ordered Si1.5Ge0.5C in P3m1, Bi on the Ge site, 1 in 4
functional: PBE+D3(BJ)
remark: doubtful
substitution energy: 2.45 eV

antiperovskite TlY3C in Pm-3m, In on the Tl site, 1 in 8
functional: GGA-PBEsol
substitution energy: -0.14 eV

zinc silicon nitride in R3m, Ga on the Zn site, 1 in 7
functional: PBEsol+D3
remark: doubtful: it includes the strain energy of another functional's geometry
substitution energy: 0.12 eV

SiGe in Pmm2, As substituting for Ge (site 3 of 4), 1 in 12
functional: GGA-PBE
remark: doubtful: it includes the strain energy of another functional's geometry
substitution energy: 0.49 eV

GaIn2Sc2N5 in R3m, C on the N site (next to 3 In and 3 Sc), 1 in 20
functional: GGA-PBEsol
substitution energy: 3.59 eV

silica in I4_1/amd, Ag on the Si site, 1 in 10
functional: LDA
remark: doubtful: it includes the strain energy of another functional's geometry
substitution energy: 11.88 eV

ordered In0.5Ga0.5Sb in P1, Cd on the In site (site 1 of 3), 1 in 6
functional: GGA-PBEsol
substitution energy: 0.42 eV

Ga3As2Sb in P3m1, S on the Sb site, 1 in 4
functional: LDA
remark: doubtful: it includes the strain energy of another functional's geometry
substitution energy: -0.66 eV

VTa2C3 in C2/m, Mo on the Ta site, 1 in 10
functional: GGA-PBEsol
substitution energy: 1.34 eV

ordered MoS1.25Se0.75 in P3m1, In on the Mo site (site 3 of 4), 1 in 12
functional: PET-OMat-S+D3(BJ) (machine-learned potential)
substitution energy: 4.25 eV

Ca3GeO in Imma, Sb on the Ge site, 1 in 6
functional: LDA
remark: doubtful: it includes the strain energy of another functional's geometry
substitution energy: -0.56 eV

KO4Br in I41/a, Ba substituting for K, 1 in 4
functional: optB88-vdW
remark: doubtful: it includes the strain energy of another functional's geometry
substitution energy: -3.03 eV

YAgO2 in P63/mmc, Cd substituting for Ag, under +1.2% of biaxial strain in the (0001) plane (on the ordered crystal's own axes), 1 in 8
functional: GGA-PBE
substitution energy: 0.52 eV

RuVCN in P3m1, Sb substituting for V (next to 6 N), 1 in 8
functional: rSCAN
remark: doubtful: it includes the strain energy of another functional's geometry
substitution energy: 7.43 eV

cubic Laves phase Al2Sc, Ti on the Sc site, 1 in 8
functional: PET-MAD-S 1.6 (machine-learned potential)
substitution energy: 0.68 eV

Cu2ZnHfS4 in I-4, Co substituting for Cu (site 1 of 2), 1 in 8
functional: GGA-PBEsol
substitution energy: 1.10 eV